DFT results

Formula, Case, Functional, Remark, Result
6-layer stack of BN in Ab Bc Ca Ab Ca Bc stacking, "sites lettered from the bottom, anions in capitals", rev-vdW-DF2 with spin-orbit coupling, not checked against measurements, share of the valence band maximum on layer 6 from the bottom 0.00 %; conduction band minimum relative to the vacuum above (at M) -1.945 eV; share of the conduction band minimum on layer 1 from the bottom 2 %; share of the conduction band minimum on layer 2 from the bottom 9 %; share of the conduction band minimum on layer 3 from the bottom 21 %; share of the conduction band minimum on layer 4 from the bottom 50 %
6-layer WS2 in AbA BcB CaC BcB CaC BcB stacking, "sites lettered from the bottom, anions in capitals", rev-vdW-DF2 with spin-orbit coupling, not checked against measurements, share of the valence band maximum on layer 6 from the bottom 4 %; conduction band minimum relative to the vacuum above (at 0.53 of the way from Γ to K) -4.384 eV; share of the conduction band minimum on layer 1 from the bottom 17 %; share of the conduction band minimum on layer 2 from the bottom 24 %; share of the conduction band minimum on layer 3 from the bottom 20 %; share of the conduction band minimum on layer 4 from the bottom 24 %